We ran HSE12s on a Sr2AgO2Br(11-20) slab in R-3m (film 4.0 angstroms in thickness) and found that its ionization potential (IP) is 4.78 eV.
When the (11-20) surface of BaZn2Sb2 in P-3m1 (9.1 Å film) is calculated with optB88-vdW, the ionization potential (IP) is 3.43 eV.
When a BaTiO3(0 0 1) slab in C2/c (film 11.9 angstroms in thickness) is calculated with TM, the ionization potential (IP) is 5.51 eV.
We ran HSE12s on a Na2CrO4(1 0 0) slab in I-42m (film 8.3 angstroms in thickness) and found that its ionization potential (IP) is 8.22 eV.